Simulation summary

Cd3 O5 Si1 [P4/nmm] by PBE → formation energy from the elements -1.7 eV atom⁻¹
Pb5Si2C3 [Cm] by PBEsol → formation energy from the elements 0.8 eV atom⁻¹
As7 Hf5 Ni9 [Amm2] by PBE → formation energy from the elements -0.6 eV atom⁻¹
Fe3 Ge3 Tm2 [Amm2] by PBE → formation energy from the elements -0.2 eV atom⁻¹
Y3Sc2InN6 [Cm] by SevenNet-0 (machine-learned potential) → formation energy from the elements -1.5 eV atom⁻¹
Bi1 K2 S4 Sb1 [C2/m] by PET-OMat-S (machine-learned potential) → formation energy from the elements -0.7 eV atom⁻¹
Co1 Ni3 Pt8 [Pm-3m] by SevenNet-0 (machine-learned potential) → formation energy from the elements 0.2 eV atom⁻¹
Mg4 S1 Se2 Te1 [Pm] by PBE+rVV10L (remark: doubtful: it includes the strain energy of another functional's geometry) → formation energy from the elements -1.2 eV atom⁻¹